Calculated properties

Rb4Ti2NH2OF15 (space group P1), start: r²SCAN by G0W0@r2SCAN => least direct gap by G0W0 from r2SCAN 7.15 eV, excess of the least direct gap over the band gap by G0W0 from r2SCAN 0.00 eV
Cs2ZnPb (space group Cmcm), start: r²SCAN by G0W0@r2SCAN => least direct gap by G0W0 from r2SCAN 0.86 eV, excess of the least direct gap over the band gap by G0W0 from r2SCAN 0.00 eV
triclinic (NH4)2Rb3Al4TaF22 (space group No. 1) by G0W0@r2SCAN => least direct gap by G0W0 from r2SCAN 8.05 eV, excess of the least direct gap over the band gap by G0W0 from r2SCAN 0.00 eV
rhombohedral Li6ZnV3O3H6F23 (space group No. 146) by G0W0@r2SCAN => least direct gap by G0W0 from r2SCAN 8.37 eV, excess of the least direct gap over the band gap by G0W0 from r2SCAN 0.00 eV